First-principles data

Task: estimate the transition-state theory on ωB97M-V//r2SCAN+rVV10 result for tricarbonyl(trimethylenemethane)ruthenium adsorbed on a full inhibitor layer of HCOOH (bound by HCOOH + OH* → CHO2* + H2O; 1.4 per nm²) on methylated amorphous SiO<sub>2</sub> with 2.8 Si-CH<sub>3</sub>/nm² and 1.4 OH/nm² (model of SiOCH) (1.45 nm² slab cell, gas phase at 10 Pa) (remark: not checked against measurements; one patch of a glass that a learned potential made; the slab may have a lower form; with estimated vibrations).
Answer: common logarithm of the fraction of sites occupied by the intact molecule at equilibrium at 250 °C, disregarding reactions -9.1

Q: What does transition-state theory on r2SCAN+rVV10 give for acetic acid adsorbed on β-Si<sub>3</sub>N<sub>4</sub>(0001) surface terminated with 6.0 OH nm⁻² and 6.0 NH nm⁻² (1.50 nm² slab cell, gas phase at 10 Pa) (remark: not checked against measurements; the slab has a lower form)?
A: The common logarithm of the fraction of sites occupied by the intact molecule at equilibrium at 250 °C, disregarding reactions is -5.2.

Task: estimate the transition-state theory on r2SCAN+rVV10 result for bis(ethylcyclopentadienyl)ruthenium adsorbed on a full inhibitor layer of butylphosphonic acid (bound by BuPO3H2 + OH* → PC4H10O3* + H2O; 3.3 per nm²) on a-HfO<sub>2</sub> with a surface OH coverage of 6.7 per nm² (1.19 nm² slab cell, gas phase at 10 Pa) (remark: not checked against measurements; one patch of a glass that a learned potential made; with estimated vibrations).
Answer: common logarithm of the fraction of sites occupied by the intact molecule at equilibrium at 250 °C, disregarding reactions -7.6

Q: What does transition-state theory on optB88-vdW//r2SCAN+rVV10 give for (1-ethyl-1,4-cyclohexadiene)(ethylbenzene)ruthenium adsorbed on a full inhibitor layer of acetylacetone (enol) (bound by Hacac → C5H7O2* + ½ H2; 2.5 per nm²), less one molecule per cell, on bare Ru(0001) (1.57 nm² cell, gas at 10 Pa) (remark: not checked against measurements; with estimated vibrations)?
A: The common logarithm of the fraction of sites occupied by the intact molecule at equilibrium at 250 °C, disregarding reactions is -3.1.

Q: What does transition-state theory on HSE06-D3(BJ)//r2SCAN+rVV10 give for chlorotrimethylsilane adsorbed on a-Al<sub>2</sub>O<sub>3</sub> with a surface OH coverage of 7.2 per nm² (1.11 nm² slab cell, gas phase at 10 Pa) (remark: not checked against measurements; one patch of a glass that a learned potential made; the slab has a lower form)?
A: The common logarithm of the fraction of sites occupied by the intact molecule at equilibrium at 250 °C, disregarding reactions is -5.0.

Task: estimate the transition-state theory on r2SCAN+rVV10 result for (cyclopentadienyl)tris(dimethylamido)hafnium adsorbed on a full inhibitor layer of benzotriazole (bound by benzotriazole → C6H5N3*; 2.0 per nm²), less one molecule per cell, on bare W(110) (1.48 nm² cell, gas at 10 Pa) (remark: not checked against measurements; with estimated vibrations).
Answer: common logarithm of the fraction of sites occupied by the intact molecule at equilibrium at 250 °C, disregarding reactions 0.0

Task: estimate the transition-state theory on r2SCAN+rVV10 result for pentakis(dimethylamido)tantalum adsorbed on a full inhibitor layer of butanethiol (bound by BuSH → C4H9S* + ½ H2; 6.1 per nm²) on clean Cu(111) (1.48 nm² slab cell, gas phase at 10 Pa) (remark: not checked against measurements; with estimated vibrations).
Answer: common logarithm of the fraction of sites occupied by the intact molecule at equilibrium at 250 °C, disregarding reactions -11.8

Q: What does transition-state theory on optB88-vdW//r2SCAN+rVV10 give for Mo(CO)6 adsorbed on a full inhibitor layer of pivalic acid (bound by tBuCOOH → C5H9O* + O* + ½ H2; 2.6 per nm²) on clean Mo(110) (1.54 nm² slab cell, gas phase at 10 Pa) (remark: not checked against measurements; with estimated vibrations)?
A: The common logarithm of the fraction of sites occupied by the intact molecule at equilibrium at 250 °C, disregarding reactions is -8.2.